compound	symmetry	functional	bulk modulus [GPa]
Ca2HfZrS6	Pmc21	MACE-MPA-0 (machine-learned potential)	53
In4AlAs2Sb3	R3m	PET-OMat-S+D3(BJ) (machine-learned potential)	48
AgHf₂N₃	R3̄m	PET-OMAD-S (machine-learned potential)	187
ZnTlGaO4	R3m	SevenNet-0+D3(BJ) (machine-learned potential)	156
In₂GaAlSb₄	R3m	PBE	41
Al₃In₃WO₁₂	R3	MACE-MPA-0 (machine-learned potential)	154
LuN	Fm-3m	LDA	209
Cd₂Hg₃ZnTe₆	Cm	MACE-MPA-0 (machine-learned potential)	35
KNa₂AuO	P4/mmm	PBEsol	29
cubic Ca₃NAs	-	WC	65
LaSn₂Pb	P4/mmm	PBE	52
RuNiGaAl	P4mm	PET-OMat-S (machine-learned potential)	169